DFT results

PBEsol on r2SCAN+rVV10 geometries run on MFM capacitor at V = 0 (film: Pca21 Hf0.5Zr0.5O2 (001), both electrodes: Mo (110)), 8 cation planes thick, ordered alloy, bcc Mo strained to fit the film, abrupt single-domain model, polarization counted from cubic fluorite, polarized from bottom to top, with one added O atom in the top electrode, one per 79 Å², neutral cell (remark: not checked against measurements) finished: uncorrected E_form of the added O (reference O2, 0 K) = -2.02 eV